Computed values

## low quartz (silica), C–H defect pair (C_Si–H_i), charge +1, C1 symmetry, atom: the defect's C, with 3 O as neighbours
r2SCAN results
single-atom (Einstein) wavenumber (stiffest axis, with all other atoms held): 1318 cm-1
single-atom (Einstein) wavenumber (middle axis, with all other atoms held): 1280 cm-1
single-atom (Einstein) wavenumber (softest axis, with all other atoms held): 645 cm-1

## 4H-silicon carbide, P–Sc defect pair (P_C–Sc_Si), 4H polytype, charge +1, Cs but nearly C3v symmetry, atom: the defect's P, with 3 Si and 1 Sc as neighbours
PBEsol at r2SCAN's lattice results
single-atom (Einstein) wavenumber (stiffest axis, with all other atoms held): 436 cm-1